At the DFT-r2SCAN level, the (2 0 1) orthorhombic Ca5Al2Bi6 surface (Pbam) shows a surface energy per unit area of 0.5 J/m^2.
At the DFT-r2SCAN level, the (1 0 -1) Magnéli phase V5O9 surface shows a surface energy per unit area of 1.1 J/m^2.
At the DFT-r2SCAN level, the (001) surface of monazite-type LaAsO4 (P21/c) shows a surface energy per unit area of 0.7 J/m^2.
According to r2SCAN+rVV10, the (102) surface of SbTe5 (P2/m) (remark: perhaps lowered by a distortion) has a surface energy per unit area of 0.3 J/m^2.
According to r2SCAN+rVV10, a (1 0 0) slab of monoclinic strontium dialuminate (SrAl4O7) (C2/c) (remark: perhaps lowered by a distortion) has a surface energy per unit area of 1.4 J/m^2.
At the DFT-r2SCAN level, the (2 0 -1) monoclinic Sr3Pt4Cd7 surface (C2/m) shows a surface energy per unit area of 0.8 J/m^2.
At the r2SCAN+rVV10 level, the (10-11) surface of Bi3Cu2Sb3O14 (R-3m) shows a surface energy per unit area of 1.3 J/m^2.
At the DFT-r2SCAN level, the (110) surface of Sc5Ag3 (P4/mmm) shows a surface energy per unit area of 1.2 J/m^2.
According to r2SCAN+rVV10, the (131) surface of Zn3V2O8 (Cmce) has a surface energy per unit area of 0.9 J/m^2.
At the r2SCAN+rVV10 level, the (0 0 1) tetragonal ordered Mg0.5Cd0.5Te surface (P-4m2) shows a surface energy per unit area of 0.5 J/m^2.
At the DFT-PBEsol level, the (2 1 1) cubic La3TiO surface (Pm-3m) shows a surface energy per unit area of 1.1 J/m^2.
At the r2SCAN+rVV10 level, the (10-10) surface of CoPdSb2 (P-3m1) shows a surface energy per unit area of 1.2 J/m^2.
At the DFT-r2SCAN level, the (110) surface of RaRhP (P213) shows a surface energy per unit area of 0.8 J/m^2.
At the DFT-r2SCAN level, a (01-18) slab of rhombohedral trithorium tetranitride (Th3N4) (R-3m) shows a surface energy per unit area of 1.2 J/m^2.
At the DFT-r2SCAN level, the (1 1 0) cubic Sc4OsPt3 surface (Im-3m) shows a surface energy per unit area of 1.6 J/m^2.
According to r2SCAN+rVV10, the (012) surface of Sc5Rh4Si6 (Immm) has a surface energy per unit area of 1.9 J/m^2.
At the DFT-r2SCAN level, the (01-11) surface of Pt2Au (P-3m1) shows a surface energy per unit area of 1.4 J/m^2.
According to r2SCAN+rVV10, the (100) surface of TlTeF5 (Pnma) has a surface energy per unit area of 0.2 J/m^2.
According to DFT-r2SCAN, the (10-10) hexagonal Sc2SbTe surface (P63/mmc) has a surface energy per unit area of 0.7 J/m^2.
At the DFT-r2SCAN level, the (001) surface of SrB2O4 (Pbcn) shows a surface energy per unit area of 0.4 J/m^2.
According to DFT-r2SCAN, the (112) surface of V6Mo5Fe (Immm) has a surface energy per unit area of 3.1 J/m^2.
According to DFT-r2SCAN, the (1 0 0) monoclinic Ba4BiInO8 surface (C2/m) has a surface energy per unit area of 0.6 J/m^2.
At the DFT-r2SCAN level, the (0 1 1) orthorhombic ZrNb2C2 surface (Immm) shows a surface energy per unit area of 2.5 J/m^2.
According to DFT-r2SCAN, the (10-14) rhombohedral Ca3Nb4O12F2 surface (R-3m) has a surface energy per unit area of 1.4 J/m^2.